Simulation summary

With r2SCAN ΔSCF on HSE06 geometries, we obtain for a Si atom (bonded to 4 O at 1.61 to 1.63 Å; 4.9 Å from the defect's centre; 5.0 Å into the amorphous SiO2 from the interface) at a Si dangling bond (backed by three O) (charge 0; spin moment 1 μB; 4.3 Å into the amorphous SiO2 from the interface) in a stack of Si(110)–SiO₂ interface (remark: atoms' shifts narrowly missed their lab check; one small model of the interface; the mean of any spin-split line; the frozen core made Si's shifts 12% too large in test molecules; includes this model's interface dipole) a ΔBE(Si 2p) vs. the interior mean of defect-free Si of 4.08 eV. With PBEsol ΔSCF on r2SCAN geometries, we obtain for a defect pair of substitutional arsenic and substitutional selenium in diamond cubic Si (charge +1, atom: Si with 3 Si at 2.33 to 2.35 Å and 1 Se at 2.39 Å, 2.4 Å from the defect) (remark: such values missed their lab check; one k-point can split like atoms by about 0.3 eV; the frozen core may make Si's shifts 10 to 20% too large; less sure, as charge may have moved towards the hole) a change in silicon 2p binding energy from its perfect-crystal value of 0.92 eV.